Computed values

1. amorphous SiO2 with 4.1 OH per nm², reaction O-[C6H15Si]* + HfCp(NMe2)3 → O-Hf(C5H5)(NMe2)2* + [C6H15Si]NMe2 (HfCp(NMe2)3 = (cyclopentadienyl)tris(dimethylamido)hafnium) at a full inhibitor layer of butyl(dimethylamino)dimethylsilane (bound by SiMe2(nBu)(NMe2) + H* → SiC6H15* + C2H7N; 2.1 per nm²), 1.45 nm² cell: ωB97M-V//r2SCAN+rVV10 (remark: not checked against measurements; one patch of a glass that a learned potential made; the separated products may be too high; the slab has a lower form) reaction energy (from the separated reactants to the separated products) -0.02 eV
2. a-HfO₂ (6.7 OH/nm²), reaction O-H* + Hf(NEtMe)4 → O-Hf(NEtMe)3* + HNEtMe (Hf(NEtMe)4 = tetrakis(ethylmethylamido)hafnium) at a full inhibitor layer of bis(dimethylamino)dimethylsilane (bound by SiMe2(NMe2)2 + H* → SiC4H12N* + C2H7N; 1.7 per nm²), simulation cell cross-section 1.19 nm²: HSE06-D3(BJ)//r2SCAN+rVV10 (remark: not checked against measurements; a surface atom is drawn up, over an unknown barrier; one patch of a glass that a learned potential made) reaction energy (from the separated reactants to the adsorbed products) -0.33 eV, reaction energy (from the separated reactants to the separated products) -0.01 eV
3. ligand-elimination step MoCl* + H* → Mo* + HCl* on Mo(110): optB88-vdW//rev-vdW-DF2 (remark: this method puts whole depositions too far uphill) reaction energy (each species adsorbed separately) 2.19 eV
4. bond scission of adsorbed CH₃C(C)CH₂ that gives CH₃C(C)CH* and H* on ruthenium (10-15): RPBE//rev-vdW-DF2 (remark: not checked against measurements) reaction energy (each species adsorbed separately) -0.40 eV